r2SCAN gives AgCo3Nb2 (Ama2, no. 40) an atomic volume of 13.8 Å^3/atom. HISS predicts that a neutral V_S center (next to 3 Sn) in Sn3TaS4Se4 (P2/m, no. 10) (periodic cell with 24 atoms) has a density of states within about 0.4 eV of the Fermi energy of 0.213 states/eV per atom. SG4 predicts that Ba2AgCu (R3m) (remark: doubtful: it includes the strain energy of another functional's geometry) has a formation enthalpy of -0.08 eV per atom. PBEsol predicts that a Si_As center (site 1 of 3) in ordered MoAs0.75P0.25 (Pm, no. 6) (substitution level 1/12) has a substitution energy of -0.17 eV. HSE06 gives a Se_V center in B-vanadium(V) oxide (substitution level 1/8) a calculated largest gap near E_F of 1.094 eV, a calculated energy gap between occupied and unoccupied states of 1.094 eV, a total spin moment m_s of the cell of 1 μB and a largest atomic spin magnetic moment of 0.150 μB. As measured, V2O5 (phase not stated) has an optical gap of 2.2 eV (undoped). TPSS predicts that ZrCo2Si2 (I4/mmm, no. 139) has a calculated bandgap of 0.00 eV. r²SCAN-L gives Al2InP2Sb (P3m1, no. 156) (remark: doubtful: the average over energy may be far from the value at the Fermi level itself, and can even change the other way) a density of states within about 0.4 eV of the Fermi energy of 0.117 states/eV per atom. WC predicts that the (010) surface of Sr3SSe2 (Immm) (12.3 Å film) has an ionization energy of 4.19 eV. HSE06 predicts that Rh3Ir2 (P-1, no. 2) has a density of states within about 0.4 eV of the Fermi energy of 0.849 states/eV per atom. HSE06 predicts that the (11-20) surface plane of HgSbP (P3m1, no. 156) (9.6 Å thick) (remark: doubtful: it includes the strain energy of another functional's geometry) has a surface energy of 0.07 J/m2. optB88-vdW gives the (001) surface plane of Ag2Pd (Pnma, no. 62) (4.5 Å thick) (remark: doubtful: it includes the strain energy of another functional's geometry) a surface energy of 1.19 J/m2. LDA gives the (100) surface of UCuSb2 (P4/nmm) (8.6 Å film) a surface energy of 1.25 J/m2. r2SCAN gives a Ga_Cu center in Cu2PtMn (I4/mmm, no. 139) (25% Ga doping) an a of 3.768 Å, a cell length c of 7.646 Å, an avg. dopant–NN distance (12 neighbors) of 2.684 Å and a volume change per atom of 2.511 %. BEEF-vdW gives a neutral V_Ni center (site 1 of 4) in Ni9CoZr2 (P4/mmm, no. 123) (periodic cell with 48 atoms) a density of states within about 0.4 eV of the Fermi energy of 0.761 states/eV per atom, a spin polarization near E_F of -57.73 %, a total spin moment m_s of the cell of 15.36 μB and a largest atomic spin magnetic moment of 1.984 μB. BEEF-vdW predicts that SrSbO2Cl (P21/m, no. 11) has a calculated E_g (direct) of 3.845 eV. PBEsol predicts that the (001) surface plane of HgCs2Br (Cmcm, no. 63) (10.3 Å thick) has a calculated bandgap of 0.00 eV. HSE06+D3 predicts that a 2D sheet of LiCN4H2O (P-1, no. 2) (2 ML) has a cleavage energy of 0.72 J/m2. rVV10 gives an Al_S center (site 2 of 3) in ZrS3 (zirconium trisulfide) (P21/m, no. 11) (substitution level 1/36) a substitution energy of 0.90 eV. HSE06 predicts that Zn3Ni4Mn2 (C2/m, no. 12) (remark: doubtful: it includes the strain energy of another functional's geometry) has a formation enthalpy of -0.18 eV per atom. LDA predicts that Al3Mo4 (I4/mmm, no. 139) has a density of states within about 0.4 eV of the Fermi energy of 0.535 states/eV per atom. PBEsol gives Y3Ca3AsP2S3 (Cm, no. 8) (remark: doubtful) a static relative permittivity of 21.1. vdW-DF-cx gives an Ag_Pt center in SnPtPd (P-62m, no. 189) (substitution level 1/9) a density of states within about 0.4 eV of the Fermi energy of 0.251 states/eV per atom. PBEsol predicts that a neutral Pd_Bi center in BiPdMg2 (P4/mmm, no. 123) (32-atom supercell, referenced to the pure elements) (remark: doubtful) has a defect formation energy of -0.88 eV. GAM gives the (110) surface plane of Zn3Cu2Nb (P4/mmm, no. 123) (4.0 Å thick) (remark: doubtful: it includes the strain energy of another functional's geometry) a surface energy of 1.56 J/m2. PBEsol gives the (110) surface plane of Zr2HfCN2 (I4/mmm, no. 139) (11.4 Å thick) an electron work function of 2.66 eV. PET-OMat-S (machine-learned potential) predicts that the (001) surface plane of InCu3Ag (P-1, no. 2) (6.1 Å thick) has a surface energy of 0.83 J/m2. r²SCAN+SOC predicts that PbSn3Cu2 (Pn-3m, no. 224) has a formation enthalpy of 0.14 eV per atom. PBEsol gives W2Ta3TiN6 (P3m1, no. 156) a density of states within about 0.4 eV of the Fermi energy of 0.363 states/eV per atom, a spin polarization near E_F of -2.88 % and a largest atomic spin magnetic moment of 0.081 μB. HSE06 gives the (100) surface plane of TaZr2Ge2 (P4/mbm, no. 127) (3.5 Å thick) (remark: doubtful: it includes the strain energy of another functional's geometry) a surface energy of 2.55 J/m2. HSE06 gives the (10-10) surface plane of Sn3NiRh2La3 (P-62m, no. 189) (6.5 Å thick) an electron work function of 2.30 eV. LDA predicts that Hg substituting for Na (site 3 of 3) in Na3InCl6 (R3) (1 in 9) (remark: doubtful: the moment doesn't fit the electron count, so bands are partly filled on this k-mesh) has a total spin moment m_s of the cell of 0.777 μB and a largest atomic spin magnetic moment of 0.270 μB. r²SCAN+rVV10 predicts that a Te_Se center in V2Se (P4/nmm, no. 129) (substitution level 1/8) has a density of states within about 0.4 eV of the Fermi energy of 0.757 states/eV per atom.